DFT results

| crystal | symmetry | case | method | remark | result |
|---|---|---|---|---|---|
| ZrTiSb$_2$ | R$\bar{3}$m, rhombohedral | - | OFR2 | - | formation energy from the elements -0.5 eV/atom |
| C11b Cr$_2$Al | I4/mmm, tetragonal | +2% uniaxial deformation along [100] | HSE12 | without LO-TO splitting | highest Γ-point phonon frequency 447 cm⁻¹ |